DFT results

Calculations on the (10-10) face of Mg2Ga (space group P-62m, no. 189) (13.4 Å thick film) with r²SCAN yield a surface formation energy of 0.8 J m-2. Calculations on NaLaTi2O6 (space group R3, no. 146) with GW (G0W0 from r²SCAN) yield a calculated largest gap near EF of 3.967 eV and a calculated energy gap between occupied and unoccupied states of 3.967 eV. Calculations on the (110) face of WMoGe2Si2 (space group P4/mmm, no. 123) (4.6 Å thick film) with GGA-PBEsol yield a N(E) within ~0.2 eV of EF of 0.805 states/eV per atom. Calculations on Cd3SnAt8 (space group Pm, no. 6) with rVV10 yield a formation energy from the elements of -0.6 eV/atom.